At the r²SCAN level, a zinc-for-magnesium substitution in Ba<sub>3</sub>MgO (Pm-3m) (1 out of 8) shows a substitution energy of 0.0 eV.
At the MS0 level, a sulfur-for-phosphorus substitution in BaYP<sub>2</sub>O<sub>8</sub> (P-3m1) (1 out of 6) (remark: doubtful: it includes the strain energy of another functional's geometry) shows a substitution energy of 1.1 eV.
At the HSE level, Sb substituting for Sn (site 3 of 5) in SiSn (C2) (1 in 15) (remark: doubtful: it includes the strain energy of another functional's geometry) shows a substitution energy of 0.6 eV.
According to r²SCAN+rVV10, a niobium-for-manganese substitution in MnTe<sub>2</sub> (Cmcm) (1 out of 8) (remark: doubtful: it includes the strain energy of another functional's geometry) has a substitution energy of 0.0 eV.
According to TM, a platinum-for-iridium substitution in Mg<sub>4</sub>IrZn (I4/mcm) (1 out of 8) (remark: doubtful: it includes the strain energy of another functional's geometry) has a substitution energy of -0.9 eV.
According to WC, a tin-for-gallium substitution in InGa<sub>2</sub> (Fd-3m) (1 out of 16) (remark: doubtful: it includes the strain energy of another functional's geometry) has a substitution energy of 0.1 eV.
According to r²SCAN, an iron-for-ruthenium substitution in RuPdGa<sub>2</sub> (Fm-3m) (1 out of 8) has a substitution energy of 0.9 eV.
According to DFT-LDA, an iridium-for-titanium substitution in alpha-PbO2-type TiO<sub>2</sub> (1 out of 8) (remark: doubtful: it includes the strain energy of another functional's geometry) has a substitution energy of 7.8 eV.
At the r²SCAN+rVV10 level, a cadmium-for-indium substitution in a sheet of ordered In<sub>0.5</sub>Ga<sub>0.5</sub>Se<sub>0.5</sub>Te<sub>0.5</sub> (1 out of 9) (remark: doubtful) shows a substitution energy of 0.6 eV.
According to MACE-MPA-0 (machine-learned potential), C substituting for B in Sc2TiRh5B2 (P4/mbm) (1 in 8) has a substitution energy of 2.1 eV.
At the r²SCAN level, a niobium-for-palladium substitution in Pd<sub>2</sub>In<sub>3</sub> (P-3m1) (1 out of 12) (remark: doubtful) shows a substitution energy of 2.5 eV.
At the r²SCAN+SOC level, Ir substituting for Pt (site 2 of 3) in Pt3Si (C2/m) (1 in 24) (remark: doubtful: it includes the strain energy of another functional's geometry) shows a substitution energy of 0.5 eV.